With detailed balance with unit sticking on r²SCAN+rVV10//rev-vdW-DF2, we obtain for Zn(iPr-amd)(C2H5) adsorbed on Co(0001) (iPr-amd: N,N'-diisopropylacetamidinate) (remark: the same calculation in rev-vdW-DF2 missed its lab check on binding energies) a log10 of the desorption rate constant in s⁻¹ (200 °C) of -7.1, a log10 of the desorption rate constant in s⁻¹ (300 °C) of -2.3 and a log10 of the desorption rate constant in s⁻¹ (400 °C) of 1.1.

Calculations on CH3CH2CHCH2 adsorbed on Rh(111) with detailed balance with unit sticking on r²SCAN+rVV10//rev-vdW-DF2 (remark: the same calculation in rev-vdW-DF2 missed its lab check on binding energies; the slab's lower magnetic state isn't used) yield a log10 of the desorption rate constant in s⁻¹ (200 °C) of -0.7, a log10 of the desorption rate constant in s⁻¹ (300 °C) of 2.5 and a log10 of the desorption rate constant in s⁻¹ (400 °C) of 4.6.

Calculations on HCN bound to the Si-terminated (210) face of TiSi (unit cell with b < c < a) with detailed balance with unit sticking on optB88-vdW//rev-vdW-DF2 (remark: the same calculation in rev-vdW-DF2 missed its lab check on binding energies) yield a log10 of the desorption rate constant in s⁻¹ (200 °C) of -0.8, a log10 of the desorption rate constant in s⁻¹ (300 °C) of 2.3 and a log10 of the desorption rate constant in s⁻¹ (400 °C) of 4.5.

With detailed balance with unit sticking on r²SCAN+rVV10//rev-vdW-DF2, we obtain for Co(CH2CHCH2)(CO)3* on Co/Si-terminated CoSi2(110) (remark: the same calculation in rev-vdW-DF2 missed its lab check on binding energies) a log10 of the desorption rate constant in s⁻¹ (200 °C) of 10.9, a log10 of the desorption rate constant in s⁻¹ (300 °C) of 11.9 and a log10 of the desorption rate constant in s⁻¹ (400 °C) of 12.6.

Calculations on CH3OH* on N/Ti-terminated TiN(100) with detailed balance with unit sticking on rev-vdW-DF2 (remark: this method missed its lab check on binding energies) yield a log10 of the desorption rate constant in s⁻¹ (200 °C) of 9.3, a log10 of the desorption rate constant in s⁻¹ (300 °C) of 10.4 and a log10 of the desorption rate constant in s⁻¹ (400 °C) of 11.2.

Calculations on Al(hfac)(CH3)2 adsorbed on Cu(111) (hfac: hexafluoroacetylacetonate) with detailed balance with unit sticking on optB88-vdW//rev-vdW-DF2 (remark: the same calculation in rev-vdW-DF2 missed its lab check on binding energies) yield a log10 of the desorption rate constant in s⁻¹ (200 °C) of 9.4, a log10 of the desorption rate constant in s⁻¹ (300 °C) of 10.7 and a log10 of the desorption rate constant in s⁻¹ (400 °C) of 11.7.

Calculations on SiI3N(C(CH3)(NCH(CH3)2))(CH(CH3)2) adsorbed on Ni/Si-terminated NiSi(111) with detailed balance with unit sticking on optB88-vdW//rev-vdW-DF2 (remark: the same calculation in rev-vdW-DF2 missed its lab check on binding energies; a lower, chelated state may have been missed) yield a log10 of the desorption rate constant in s⁻¹ (200 °C) of 10.9, a log10 of the desorption rate constant in s⁻¹ (300 °C) of 12.4 and a log10 of the desorption rate constant in s⁻¹ (400 °C) of 13.5.

Calculations on SiClI3 adsorbate on TaSi2(10-12), Si-terminated with detailed balance with unit sticking on rev-vdW-DF2 (remark: this method missed its lab check on binding energies) yield a log10 of the desorption rate constant in s⁻¹ (200 °C) of 10.2, a log10 of the desorption rate constant in s⁻¹ (300 °C) of 11.3 and a log10 of the desorption rate constant in s⁻¹ (400 °C) of 12.1.

With detailed balance with unit sticking on optB88-vdW//rev-vdW-DF2, we obtain for RhAl(110) slab with Al/Rh termination carrying adsorbed Al(acac)I2 (acac: acetylacetonate) (remark: the same calculation in rev-vdW-DF2 missed its lab check on binding energies; an adsorbate has partly split; some starts fell apart, so it may be short-lived) a log10 of the desorption rate constant in s⁻¹ (200 °C) of -13.1, a log10 of the desorption rate constant in s⁻¹ (300 °C) of -7.8 and a log10 of the desorption rate constant in s⁻¹ (400 °C) of -4.0.

With detailed balance with unit sticking on rev-vdW-DF2, we obtain for (CH3)3CNH2 adsorbed on the Mo (321) facet (remark: this method missed its lab check on binding energies) a log10 of the desorption rate constant in s⁻¹ (200 °C) of 1.6, a log10 of the desorption rate constant in s⁻¹ (300 °C) of 4.3 and a log10 of the desorption rate constant in s⁻¹ (400 °C) of 6.2.

With detailed balance with unit sticking on optB88-vdW//rev-vdW-DF2, we obtain for CHCCHCCHCHO adsorbed on the Ru (0001) facet (remark: the same calculation in rev-vdW-DF2 missed its lab check on binding energies) a log10 of the desorption rate constant in s⁻¹ (200 °C) of -42.6, a log10 of the desorption rate constant in s⁻¹ (300 °C) of -31.5 and a log10 of the desorption rate constant in s⁻¹ (400 °C) of -23.6.

With detailed balance with unit sticking on r²SCAN+rVV10//rev-vdW-DF2, we obtain for adsorbed MoO2I on silicon-terminated MoSi2(10-11) (hexagonal polymorph) (remark: the same calculation in rev-vdW-DF2 missed its lab check on binding energies) a log10 of the desorption rate constant in s⁻¹ (200 °C) of -36.0, a log10 of the desorption rate constant in s⁻¹ (300 °C) of -26.3 and a log10 of the desorption rate constant in s⁻¹ (400 °C) of -19.6.

Calculations on adsorbed SiBr3CH3 on the Si termination of C49-TiSi2(021) (indexed with a < c < b) with detailed balance with unit sticking on rev-vdW-DF2 (remark: this method missed its lab check on binding energies) yield a log10 of the desorption rate constant in s⁻¹ (200 °C) of 12.7, a log10 of the desorption rate constant in s⁻¹ (300 °C) of 13.3 and a log10 of the desorption rate constant in s⁻¹ (400 °C) of 13.8.

With detailed balance with unit sticking on r²SCAN+rVV10//rev-vdW-DF2, we obtain for AlH3 adsorbed on Al-terminated Al3Ti(110) (remark: the same calculation in rev-vdW-DF2 missed its lab check on binding energies) a log10 of the desorption rate constant in s⁻¹ (200 °C) of -6.1, a log10 of the desorption rate constant in s⁻¹ (300 °C) of -2.2 and a log10 of the desorption rate constant in s⁻¹ (400 °C) of 0.5.

Calculations on AlH2(N(CH3)2)* on Al-terminated Al3Ta(110) with detailed balance with unit sticking on optB88-vdW//rev-vdW-DF2 (remark: the same calculation in rev-vdW-DF2 missed its lab check on binding energies) yield a log10 of the desorption rate constant in s⁻¹ (200 °C) of -6.9, a log10 of the desorption rate constant in s⁻¹ (300 °C) of -2.5 and a log10 of the desorption rate constant in s⁻¹ (400 °C) of 0.5.

With detailed balance with unit sticking on optB88-vdW//rev-vdW-DF2, we obtain for SiH3Cl adsorbate on Mo3Si(110), Si-terminated (remark: the same calculation in rev-vdW-DF2 missed its lab check on binding energies) a log10 of the desorption rate constant in s⁻¹ (200 °C) of 2.0, a log10 of the desorption rate constant in s⁻¹ (300 °C) of 4.6 and a log10 of the desorption rate constant in s⁻¹ (400 °C) of 6.4.

With detailed balance with unit sticking on optB88-vdW//rev-vdW-DF2, we obtain for CpH adsorbed on Al-terminated RuAl(100) (remark: the same calculation in rev-vdW-DF2 missed its lab check on binding energies) a log10 of the desorption rate constant in s⁻¹ (200 °C) of 1.6, a log10 of the desorption rate constant in s⁻¹ (300 °C) of 4.5 and a log10 of the desorption rate constant in s⁻¹ (400 °C) of 6.5.

With detailed balance with unit sticking on rev-vdW-DF2, we obtain for Ir(MeCp)(cod) adsorbed on Ir(211) (cod: 1,5-cyclooctadiene) (remark: this method missed its lab check on binding energies) a log10 of the desorption rate constant in s⁻¹ (200 °C) of -27.1, a log10 of the desorption rate constant in s⁻¹ (300 °C) of -18.9 and a log10 of the desorption rate constant in s⁻¹ (400 °C) of -13.2.

With detailed balance with unit sticking on rev-vdW-DF2, we obtain for AlH2Cl adsorbed on the Al-terminated (110) surface of γ-TiAl (remark: this method missed its lab check on binding energies; a bond is so stretched that an adsorbate may be little more than its pieces) a log10 of the desorption rate constant in s⁻¹ (200 °C) of -4.7, a log10 of the desorption rate constant in s⁻¹ (300 °C) of -1.0 and a log10 of the desorption rate constant in s⁻¹ (400 °C) of 1.6.

Calculations on Al(CH3CH(CH2)CH3)2(EtCp) adsorbed on Al/Co-terminated CoAl(110) with detailed balance with unit sticking on r²SCAN+rVV10//rev-vdW-DF2 (remark: the same calculation in rev-vdW-DF2 missed its lab check on binding energies; the program warned about an electronic state; the slab's lower magnetic state isn't used) yield a log10 of the desorption rate constant in s⁻¹ (200 °C) of -17.6, a log10 of the desorption rate constant in s⁻¹ (300 °C) of -10.9 and a log10 of the desorption rate constant in s⁻¹ (400 °C) of -6.2.

With detailed balance with unit sticking on r²SCAN+rVV10//rev-vdW-DF2, we obtain for CH2CO adsorbed on the W (110) facet (remark: the same calculation in rev-vdW-DF2 missed its lab check on binding energies) a log10 of the desorption rate constant in s⁻¹ (200 °C) of -16.6, a log10 of the desorption rate constant in s⁻¹ (300 °C) of -10.6 and a log10 of the desorption rate constant in s⁻¹ (400 °C) of -6.4.

Calculations on HBr adsorbed on Si-terminated ZrSi2(021) (axes c < a < b) with detailed balance with unit sticking on optB88-vdW//rev-vdW-DF2 (remark: the same calculation in rev-vdW-DF2 missed its lab check on binding energies; some starts fell apart, so it may be short-lived) yield a log10 of the desorption rate constant in s⁻¹ (200 °C) of 11.5, a log10 of the desorption rate constant in s⁻¹ (300 °C) of 12.0 and a log10 of the desorption rate constant in s⁻¹ (400 °C) of 12.4.

Calculations on CH2NH* on Si/Ti-terminated Ti5Si3(0001) with detailed balance with unit sticking on optB88-vdW//rev-vdW-DF2 (remark: the same calculation in rev-vdW-DF2 missed its lab check on binding energies; the program warned about an electronic state) yield a log10 of the desorption rate constant in s⁻¹ (200 °C) of -11.0, a log10 of the desorption rate constant in s⁻¹ (300 °C) of -6.0 and a log10 of the desorption rate constant in s⁻¹ (400 °C) of -2.5.

Calculations on CH3I adsorbate on NiSi2(111), Si-terminated with detailed balance with unit sticking on optB88-vdW//rev-vdW-DF2 (remark: the same calculation in rev-vdW-DF2 missed its lab check on binding energies) yield a log10 of the desorption rate constant in s⁻¹ (200 °C) of 10.8, a log10 of the desorption rate constant in s⁻¹ (300 °C) of 11.4 and a log10 of the desorption rate constant in s⁻¹ (400 °C) of 11.8.